Simulation summary

B8 MgO by HSE06 hybrid DFT → theoretical band gap Eg 4.7 eV; vs lab value: MgO (rock-salt, Fm-3m): band gap = 7.8 eV (approximate)
V4MoAl (space group P4/mmm) by PBEsol+DMFT → theoretical band gap Eg 0.0 eV